We ran r2SCAN meta-GGA on LiAsSe2 [P1] and found that its effective electron mass along a direction 4° from [010] is 0.17 mₑ, its electron effective mass along [100] is 0.30 mₑ and its effective electron mass at 4° to the ab-plane normal is 2.7 mₑ.